Calculated properties

the gas-phase protolysis Al(C2H5)3 + CH3C(O)OH → Al(CH3C(O)O)(C2H5)2 + C2H6 by ωB97X-D3(BJ) => length of the newly formed Al–O bond in the first product 1.92 Å, Mayer's bond order for the new aluminum-oxygen bond in the first-listed product 1.22, first product's Hirshfeld charge on aluminum 0.54 e, length of the newly formed H–C bond in the second product 1.10 Å, BO_Mayer(H–C) of the new bond in product 2 0.98
protolysis reaction AlF3(g) + CH3C(O)OH(g) → Al(CH3C(O)O)F2(g) + HF(g) by ωB97X-D3(BJ) => length of the newly formed Al–O bond in the first product 1.87 Å, Mayer's bond order for the new aluminum-oxygen bond in the first-listed product 1.35, first product's Hirshfeld charge on aluminum 0.69 e, length of the newly formed H–F bond in the second product 0.93 Å, BO_Mayer(H–F) of the new bond in product 2 0.97
reactant complex of the gas-phase ligand exchange Cu(hfac)(cod) + AlH3 → CuH(cod) + AlH2(hfac), singlet; cod: 1,5-cyclooctadiene, hfac: hexafluoroacetylacetonate by ωB97X-D3(BJ) => d(Al–O) for the bond formed by the reaction 3.17 Å, bond order (Mayer) of the Al–O bond formed on going from reactants to products 0.00